DFT results

| compound | space group | case | method | remark | atomization energy per atom [eV per atom] | observed |
|---|---|---|---|---|---|---|
| AlTi$_4$N$_3$ MAX phase | - | - | r2SCAN+rVV10 | - | 6.42 | - |
| BaMnF$_4$ (barium manganese fluoride) | Cmc2$_1$ | - | r²SCAN | - | 5.01 | - |
| anti-CdCl2-type diyttrium carbide | - | - | r2SCAN+rVV10 | - | 5.89 | - |
| Ba$_2$ZnSi$_2$O$_7$ | C2/c | - | r2SCAN+rVV10 | - | 6.02 | - |
| Y$_3$Fe$_5$O$_{12}$ (YIG) | Ia$\bar{3}$d | - | r²SCAN | - | 6.04 | - |
| B11 TiAg | P4/nmm | - | r²SCAN | - | 3.82 | - |
| KIn(TeO$_3$)$_2$ | Pnma | - | r2SCAN+rVV10 | - | 4.11 | - |
| Mo$_5$Ge$_3$ | P6$_3$/mcm | - | r²SCAN | - | 4.97 | - |
| Pb$_7$Bi$_4$Se$_{13}$ | C2/m | - | r²SCAN | - | 3.14 | - |
| Fe$_2$MnGa | Fm$\bar{3}$m | - | r2SCAN+rVV10 | - | 4.15 | - |
| defect chalcopyrite zinc thiogallate | I$\bar{4}$ | - | r²SCAN | - | 3.60 | - |
| beta-Ag$_8$SnSe$_6$ | - | - | r2SCAN+rVV10 | it relaxed far from the starting structure | 3.19 | - |
| Sc$_5$Si$_3$ | P6$_3$/mcm | - | r²SCAN | - | 5.07 | - |
| orthorhombic perovskite scandium aluminate | - | - | r²SCAN | - | 6.79 | - |
| CuMnO$_2$ | C2/m | - | r2SCAN+rVV10 | - | 4.87 | - |
| K$_2$Si$_4$O$_9$ (potassium tetrasilicate) | P6$_3$/m | - | r²SCAN | - | 5.90 | - |
| orthorhombic YF3 | Pnma | - | r²SCAN | - | 6.15 | cohesive energy 6.14 eV per atom (heats of formation) |
| PbCl2-type ThS2 | Pnma | - | r2SCAN+rVV10 | - | 6.50 | cohesive energy 6.15 eV per atom (heats of formation) |
| orthorhombic chromium monoboride | - | - | r²SCAN | - | 5.24 | - |
| CsYZnSe$_3$ | Cmcm | - | r²SCAN | - | 3.98 | - |
| ilmenite-type sodium bismuthate(V) | - | - | r²SCAN | - | 3.63 | - |
| Cr | Im-3m | - | r²SCAN | - | 3.49 | cohesive energy 95 kcal/mol (bcc, heat of sublimation) |
| Bi$_2$Hg$_3$S$_2$Cl$_8$ | C2/m | - | r²SCAN | - | 2.35 | - |
| cubic calcium zirconium oxide | Pm$\bar{3}$m | r²SCAN-relaxed geometry | RPA | - | 6.35 | - |
| VCo$_3$ | P6$_3$/mmc | - | r²SCAN | - | 4.73 | - |
| RbInS$_2$ | C2/c | - | r²SCAN | - | 3.44 | - |
| SrGa2S4 | Fddd | - | r2SCAN+rVV10 | - | 4.29 | - |
| B2 rhodium aluminide | Pm$\bar{3}$m | - | r2SCAN+rVV10 | - | 5.94 | - |
| witherite (barium carbonate) | Pnma | - | r2SCAN+rVV10 | - | 6.19 | - |
| 2H-molybdenum diselenide | P6$_3$/mmc | - | r2SCAN+rVV10 | - | 4.56 | cohesive energy 4.55 eV per atom (heats of formation) |
| Ba$_3$MgTa$_2$O$_9$ (barium magnesium tantalate) | P$\bar{3}$m1 | - | r²SCAN | - | 6.60 | - |
| TlBiS$_2$ (thallium bismuth sulfide) | R$\bar{3}$m | - | r²SCAN | - | 3.05 | - |